Formula & Symmetry & System & Method & Remark & Result \\
\hline
4H-carborundum (10$\bar{1}$0) & #186 & 5.3 Å film, hydrogen-capped & HSE06@PBE & - & ionization potential 5.73 eV \\
VW$_3$Si$_8$ (010) & #71 & 3.9 Å film & r2SCAN+rVV10 & - & work function 4.57 eV \\
orthorhombic MgSiN2 & Pna21 & (100) surface, 13.3 Å film & PW91 & - & electron affinity 2.63 eV \\
Ge3C & R3m & - & r2SCAN & - & computed band gap 0.00 eV \\
SrH$_4$O$_3$ & #26 & 2D sheet, 1 layer & PBE+D3(BJ) & - & height between the outermost atoms 6.623 Å; lattice constant a 3.594 Å; lattice constant b 6.777 Å \\
Nb2Mn & P-3m1 & (0001) surface, 14.2 Å film & PBEsol & doubtful & computed band gap 0.00 eV \\
Mo$_3$S$_4$Te$_2$ & - & 2D sheet & PBEsol & doubtful & ionization potential 4.90 eV \\
AuAg2 & P-3m1 & (0001) surface, 21.7 Å film & revPBE & - & density of states within about 0.2 eV of the Fermi level 0.292 states/eV per atom \\